Computed values

Task: estimate the DFT-r2SCAN result for SnZnCa₂ in Fm-3m.
Answer: G_H 29.66 GPa, Hill Young's modulus E_H 71.00 GPa, second-order elastic constant C11 70.23 GPa, second-order elastic constant C12 23.42 GPa, second-order elastic constant C44 34.75 GPa and Voigt-Reuss-Hill Poisson ratio ν_VRH 0.197

Q: What does DFT-r2SCAN give for SnMg₆SiNF in F-43m?
A: The G_H is 46.00 GPa, the Hill Young's modulus E_H is 113.4 GPa, the second-order elastic constant C11 is 131.0 GPa, the second-order elastic constant C12 is 40.32 GPa, the second-order elastic constant C44 is 46.45 GPa and the Voigt-Reuss-Hill Poisson ratio ν_VRH is 0.232.

Task: estimate the SevenNet-0 (machine-learned potential) result for Sn₃Ba₄O₁₀ in I4/mmm.
Answer: G_H 61.68 GPa, Hill Young's modulus E_H 156.6 GPa, second-order elastic constant C11 204.9 GPa, second-order elastic constant C12 63.93 GPa, second-order elastic constant C13 70.18 GPa and second-order elastic constant C33 199.6 GPa

Task: estimate the MACE-MPA-0 (machine-learned potential) result for Cr₂Hf₃C₂N₃ in R3m.
Answer: G_H 149.4 GPa, Hill Young's modulus E_H 370.1 GPa, second-order elastic constant C11 448.3 GPa, second-order elastic constant C12 160.9 GPa, second-order elastic constant C13 128.7 GPa and second-order elastic constant C33 397.1 GPa

Q: What does Stillinger-Weber (force field) give for HgZn₅Se₃Te₃ in P3m1?
A: The G_H is 25.62 GPa, the Hill Young's modulus E_H is 67.98 GPa, the second-order elastic constant C11 is 108.7 GPa, the second-order elastic constant C12 is 52.80 GPa, the second-order elastic constant C13 is 42.52 GPa and the second-order elastic constant C33 is 97.86 GPa.

Task: estimate the PET-OMat-S (machine-learned potential) result for Zn₃Hg₂MgTe₆ in Pmm2.
Answer: G_H 16.69 GPa, Hill Young's modulus E_H 43.59 GPa, Voigt-Reuss-Hill Poisson ratio ν_VRH 0.306, aggregate compressional wave velocity V_P 3.190 km/s, aggregate shear-wave velocity V_S 1.686 km/s and elastic Debye temperature θ_D 175.5 K

Q: What does PET-OMat-S+D3(BJ) (machine-learned potential) give for ordered In₀.₈₇₅Ga₀.₁₂₅Sb₀.₆₂₅As₀.₃₇₅ in P3m1?
A: The G_H is 17.85 GPa, the Hill Young's modulus E_H is 47.18 GPa, the second-order elastic constant C11 is 69.31 GPa, the second-order elastic constant C12 is 36.23 GPa, the second-order elastic constant C13 is 23.68 GPa and the second-order elastic constant C33 is 91.24 GPa.

Task: estimate the EAM (force field) result for Pd₂Ag₇ in I4/mmm.
Answer: G_H 34.34 GPa, Hill Young's modulus E_H 93.36 GPa, second-order elastic constant C11 177.6 GPa, second-order elastic constant C12 65.30 GPa, second-order elastic constant C13 95.86 GPa and second-order elastic constant C33 128.3 GPa

Q: What does PET-MAD-S 1.6 (machine-learned potential) give for Ga₂ZnV in I-4m2?
A: The G_H is 85.06 GPa, the Hill Young's modulus E_H is 206.4 GPa, the second-order elastic constant C11 is 229.0 GPa, the second-order elastic constant C12 is 113.5 GPa, the second-order elastic constant C13 is 46.93 GPa and the second-order elastic constant C33 is 217.4 GPa.

Task: estimate the PET-MAD-S 1.6 (machine-learned potential) result for Li2MgSnS4 in I-4.
Answer: G_H 17.35 GPa, Hill Young's modulus E_H 45.34 GPa, second-order elastic constant C11 51.10 GPa, second-order elastic constant C12 29.12 GPa, second-order elastic constant C13 34.64 GPa and second-order elastic constant C33 55.09 GPa

Q: What does MACE-MPA-0 (machine-learned potential) give for GeSeS in P2/m?
A: The G_H is 8.24 GPa, the Hill Young's modulus E_H is 23.54 GPa, the Voigt-Reuss-Hill Poisson ratio ν_VRH is 0.429, the aggregate compressional wave velocity V_P is 3.958 km/s, the aggregate shear-wave velocity V_S is 1.395 km/s and the elastic Debye temperature θ_D is 163.6 K.

Task: estimate the PET-MAD-S 1.6 (machine-learned potential) result for In2SnS5 in P1.
Answer: G_H 10.61 GPa, Hill Young's modulus E_H 26.56 GPa, Voigt-Reuss-Hill Poisson ratio ν_VRH 0.252, aggregate compressional wave velocity V_P 2.999 km/s, aggregate shear-wave velocity V_S 1.726 km/s and elastic Debye temperature θ_D 184.4 K

Q: What does BEEF-vdW give for ordered AlTe₀.₅Se₀.₅ in P3m1?
A: The G_H is 11.07 GPa, the Hill Young's modulus E_H is 27.57 GPa, the second-order elastic constant C11 is 71.78 GPa, the second-order elastic constant C12 is 18.34 GPa and the second-order elastic constant C13 is 4.07 GPa.

Task: estimate the PET-MAD-S 1.6 (machine-learned potential) result for Bi₂BaS₄ in Cmcm.
Answer: G_H 21.25 GPa, Hill Young's modulus E_H 56.44 GPa, Voigt-Reuss-Hill Poisson ratio ν_VRH 0.328, aggregate compressional wave velocity V_P 3.764 km/s, aggregate shear-wave velocity V_S 1.905 km/s and elastic Debye temperature θ_D 210.2 K

Task: estimate the DFT-r2SCAN result for LaNiO6Br in P312 (on the lattice of LaNiO6I).
Answer: G_H 48.86 GPa, Hill Young's modulus E_H 127.0 GPa, second-order elastic constant C11 193.9 GPa, second-order elastic constant C12 83.77 GPa, second-order elastic constant C13 60.79 GPa and second-order elastic constant C33 159.5 GPa

Task: estimate the DFT-PBEsol result for Ba2TiSnO6 in P4/mmm (on the lattice of Ba2ZrSnO6).
Answer: G_H 82.92 GPa, Hill Young's modulus E_H 199.7 GPa, second-order elastic constant C11 202.9 GPa, second-order elastic constant C12 64.99 GPa and second-order elastic constant C13 65.97 GPa

Q: What does MACE-MPA-0 (machine-learned potential) give for Bi₃CdMg₃Cs in Pmm2?
A: The G_H is 8.89 GPa, the Hill Young's modulus E_H is 23.27 GPa, the Voigt-Reuss-Hill Poisson ratio ν_VRH is 0.309, the aggregate compressional wave velocity V_P is 2.390 km/s, the aggregate shear-wave velocity V_S is 1.256 km/s and the elastic Debye temperature θ_D is 128.1 K.

Q: What does MACE-MPA-0 (machine-learned potential) give for Mo₆NbTi in P4/mmm?
A: The G_H is 95.26 GPa, the Hill Young's modulus E_H is 255.3 GPa, the second-order elastic constant C11 is 383.0 GPa, the second-order elastic constant C12 is 251.9 GPa, the second-order elastic constant C13 is 162.3 GPa and the second-order elastic constant C33 is 478.5 GPa.

Task: estimate the SevenNet-l3i5 (machine-learned potential) result for Al₂Ca₆O in Fm-3m (using the Ca₆In₂O cell parameters).
Answer: G_H 14.29 GPa, Hill Young's modulus E_H 36.20 GPa, second-order elastic constant C11 39.17 GPa, second-order elastic constant C12 19.24 GPa, second-order elastic constant C44 18.19 GPa and Voigt-Reuss-Hill Poisson ratio ν_VRH 0.267

Task: estimate the MACE-MPA-0 (machine-learned potential) result for CoZr₂N₂ in I4/mmm.
Answer: G_H 111.9 GPa, Hill Young's modulus E_H 289.6 GPa, second-order elastic constant C11 392.9 GPa, second-order elastic constant C12 212.8 GPa, second-order elastic constant C13 122.8 GPa and second-order elastic constant C33 406.8 GPa

Task: estimate the MACE-MPA-0 (machine-learned potential) result for W₂TaC₂ in R-3m.
Answer: G_H 143.8 GPa, Hill Young's modulus E_H 378.2 GPa, second-order elastic constant C11 509.4 GPa, second-order elastic constant C12 213.0 GPa, second-order elastic constant C13 272.8 GPa and second-order elastic constant C33 545.6 GPa

Task: estimate the PET-OMat-S (machine-learned potential) result for Zr3Pt2NiSi3 in P3m1 (on the lattice of Ti3Pt2NiSi3).
Answer: G_H 85.77 GPa, Hill Young's modulus E_H 229.9 GPa, second-order elastic constant C11 348.5 GPa, second-order elastic constant C12 183.5 GPa, second-order elastic constant C13 183.3 GPa and second-order elastic constant C33 365.8 GPa

Task: estimate the PET-OMat-S (machine-learned potential) result for Ta2Sn in I4/mmm.
Answer: G_H 80.77 GPa, Hill Young's modulus E_H 207.2 GPa, second-order elastic constant C11 229.7 GPa, second-order elastic constant C12 137.4 GPa, second-order elastic constant C13 105.9 GPa and second-order elastic constant C33 270.8 GPa

Task: estimate the SevenNet-l3i5 (machine-learned potential) result for MoHf₃Se₆ in R-3.
Answer: G_H 38.02 GPa, Hill Young's modulus E_H 96.68 GPa, second-order elastic constant C11 109.5 GPa, second-order elastic constant C12 45.46 GPa, second-order elastic constant C13 54.18 GPa and second-order elastic constant C33 108.7 GPa